| Formula | Symmetry | System | Method | Result |
|---|---|---|---|---|
| C₂K₂Pt(112̄0) surface | P3̄m1 | 7.6 Å film | HSE06@PBE | valence band maximum below the vacuum level 3.39 eV |
| GaMgN(100) surface | P4/nmm | 7.9 Å film | PBEsol | vacuum work function 3.72 eV |